DFT results

Within r²SCAN+rVV10 with HSE06 band edges, trigonal magnesium bromide (0001) on a monoclinic indium germanate (010) substrate is found to have a barrier height for holes going from MgBr2 to In2Ge2O7 of -0.181 eV and a barrier height for electrons going from In2Ge2O7 to MgBr2 of 1.40 eV.